According to SevenNet-0 (machine-learned potential), Pb4S3Se in Imma has a highest Γ-point phonon frequency of the simulation cell of 193.9 cm⁻¹ and a relative energy vs. P4/mmm ordering of -0.438 meV per atom.

At the MACE-MPA-0 (machine-learned potential) level, Co₂NiPtGe₂Si₂ in I4mm shows a highest Γ-point phonon frequency of the simulation cell of 287.5 cm⁻¹.

According to PET-OMat-S (machine-learned potential), In in R3̄m has a highest Γ-point phonon frequency of the simulation cell of 130.9 cm⁻¹.

According to SevenNet-l3i5 (machine-learned potential), KNaFeF₄ in Amm2 has a highest Γ-point phonon frequency of the simulation cell of 475.7 cm⁻¹.

According to MACE-MPA-0 (machine-learned potential), tetragonal CaTiO₃ in I4/mcm has a highest Γ-point phonon frequency of the simulation cell of 816.3 cm⁻¹.

According to SevenNet-0 (machine-learned potential), NaCrO₂ in C2/m has a highest Γ-point phonon frequency of the simulation cell of 486.1 cm⁻¹.

At the MACE-MPA-0+D3(BJ) (machine-learned potential) level, Li2TaNbO6 in C2/m shows a highest Γ-point phonon frequency of the simulation cell of 755.0 cm⁻¹ and a relative energy vs. C2 ordering of -0.172 meV per atom.

At the rev-vdW-DF2 level, SnS in Imm2 ((010) in-plane biaxial strain of +2.4%, no out-of-plane cell relaxation) shows a highest Γ-point phonon frequency of the simulation cell of 125.6 cm⁻¹, an energy difference ΔE with respect to the unstrained lattice of 8.676 meV per atom and a ⟨σ_∥⟩ (tension positive) of 2.147 GPa.

At the PET-OMAD-S (machine-learned potential) level, SnWO₅ in Pmn2₁ shows a highest Γ-point phonon frequency of the simulation cell of 959.5 cm⁻¹.

According to MACE-MPA-0 (machine-learned potential), NiO in R3̄m (+1.8% [112̄0]/[11̄00] shear strain) has a highest Γ-point phonon frequency of the simulation cell of 466.5 cm⁻¹, an energy difference ΔE with respect to the unstrained lattice of 1.138 meV per atom and a τ_shear of 2.103 GPa.

According to DFT-PBE, MnSe in R-3m (at 2 GPa) has a highest Γ-point phonon frequency of the simulation cell of 174.0 cm⁻¹ and a largest atomic spin magnetic moment of 4.121 Bohr magnetons.

According to MACE-MPA-0 (machine-learned potential), ordered Si₀.₅Ge₀.₅ in Fm3̄m has a highest Γ-point phonon frequency of the simulation cell of 244.8 cm⁻¹.